Cleavage through a sheet of Sc on Mo sites in the (001) plane of MoSi2 (space group I4/mmm) (C11b structure, 2.44 Sc per nm² or 1 per 4 primitive cells of the plane, neutral cell, cut between atomic planes 1.33 Å apart, with Si outermost on both sides, with Sc in the crystal before cleaving) was studied in r2SCAN meta-GGA, where its Bader charge of Sc equals 1.33 e, its shortest Sc-Si distance equals 2.674 Å and its expansion normal to the sheet equals 0.11 Å.

Substitutional scandium on the niobium site (Sc_Nb) in Nb4N3 (space group #139) (the lowest of the inequivalent sites) was studied in r2SCAN meta-GGA, where its Bader charge of Sc equals 1.69 e, its magnetic moment of Sc equals 0 μB, its relaxation volume equals 1.2 Å³ and its shortest Sc-N distance equals 2.16 Å.

Substitutional scandium on the niobium site (Sc_Nb) in niobium disilicide (space group #180) was studied in r2SCAN meta-GGA, where its Bader charge of Sc equals 1.39 e, its magnetic moment of Sc equals 0 μB, its relaxation volume equals 4.0 Å³, its shortest Sc-Si distance equals 2.63 Å and its shortest Sc-Nb distance equals 3.25 Å.

Within r2SCAN meta-GGA, Sc_i diffusion in Ta4N5 (space group #87) is found to have a Bader charge of Sc (at the transition state) of 1.80 e, a magnetic moment of Sc (at the transition state) of 0 μB, a relaxation volume (at the transition state) of 18.1 Å³ and a shortest Sc-N distance (at the transition state) of 2.06 Å.

F on O's site next to F on O's site in cubic Sc2O3 (space group Ia-3) (charge 0) was studied in r2SCAN meta-GGA, where its Bader charge of Sc (one atom 3.0 Å from the defect's centre) equals 2.08 e, its Bader charge of O (one atom 3.0 Å from the defect's centre) equals -1.38 e, its Bader charge of Sc (one atom 3.1 Å from the defect's centre) equals 1.90 e, its Bader charge of O (one atom 3.2 Å from the defect's centre) equals -1.39 e, its Bader charge of Sc (one atom 3.7 Å from the defect's centre) equals 2.08 e and its Bader charge of Sc (one atom 4.0 Å from the defect's centre) equals 1.46 e.

Within r2SCAN meta-GGA, the scandium–chlorine complex (Sc_Si–Cl_C) in 4H-silicon carbide (4H polytype, charge 0, on the C site with 4 Si at 1.89 Å and the Si site with 4 C at 1.88 to 1.89 Å, atom: Sc with 4 C at 2.06 to 2.40 Å and 1 Cl at 2.47 Å, part of the defect) is found to have a Bader charge of Sc (ground state) of 1.67 e.

The vacancy–scandium complex (V_Ga–Sc_Ga) in wurtzite gallium nitride (space group #186) (charge -3, atom: Sc with 4 N at 1.93 to 2.18 Å, part of the defect) was studied in r2SCAN meta-GGA, where its Bader charge of Sc (ground state) equals 1.85 e.

Within r2SCAN meta-GGA, substitutional scandium on the nickel site (Sc_Ni) in Ni2Al3 (space group #164) is found to have a Bader charge of Sc of 1.24 e, a magnetic moment of Sc of 0 μB, a relaxation volume of 18.2 Å³, a shortest Sc-Al distance of 2.61 Å and a shortest Sc-Ni distance of 2.68 Å.